Computed values

With r²SCAN, we obtain for manganese cobalt silicide (MnCoSi) in P-62m a net spin moment of 1.4 μB/atom. With r²SCAN, we obtain for titanium dioxide in P4$_2$/n a net spin moment of 0.0 μB/atom. Calculations on KLiTl$_3$Lu$_3$Cd$_3$ZnMn$_2$S$_{13}$ in P3m1 with r²SCAN yield a net spin moment of 0.0 μB/atom. Calculations on cesium tungsten arsenide (Cs$_6$WAs$_4$) in P-43m with r²SCAN yield a net spin moment of 0.0 μB/atom. Calculations on the Zr-Zn-Bi compound ZrZnBi$_2$ in P6mm with r2SCAN+rVV10 yield a net spin moment of 0.0 μB/atom. Calculations on gadolinium aluminate in R-3c with r²SCAN yield a net spin moment of 0.0 μB/atom. Calculations on MgGeBi$_2$ in P2/m with r2SCAN+rVV10 yield a net spin moment of 0.0 μB/atom. Calculations on LaCoGe2 in Cmcm with r²SCAN yield a net spin moment of 0.0 μB/atom. Calculations on CuFe(CO$_3$)$_2$ in C2/m with r2SCAN+U+rVV10 yield a net spin moment of 0.0 μB/atom. With r²SCAN, we obtain for silver palladium sulfide (Ag$_2$Pd$_3$S$_4$) in P2$_1$/c a net spin moment of 0.0 μB/atom. Calculations on magnesium cobalt phosphide (MgCo$_6$P$_4$) in P-6m2 with r²SCAN (remark: the magnetic order is undecided) yield a net spin moment of 0.2 μB/atom. With r2SCAN+U+rVV10, we obtain for CoSb$_2$S$_2$O$_4$F$_{12}$ in P-1 (remark: the magnetic order is undecided) a net spin moment of 0.1 μB/atom. With r²SCAN, we obtain for the Ti-Mn-Fe-Al compound TiMnFeAl in F-43m a net spin moment of 1.0 μB/atom. Calculations on barium titanium nitride (Ba$_3$TiN$_3$) in P6$_3$/m with r²SCAN (remark: the magnetic order is undecided) yield a net spin moment of 0.1 μB/atom. Calculations on chromium iron arsenide (CrFe$_3$As$_3$) in P2$_1$/m with r2SCAN+rVV10 (remark: the magnetic order is undecided) yield a net spin moment of 1.6 μB/atom. Calculations on copper mercury tin selenide (Cu$_2$Hg$_2$SnSe$_5$) in C222$_1$ with r2SCAN+rVV10 yield a net spin moment of 0.0 μB/atom.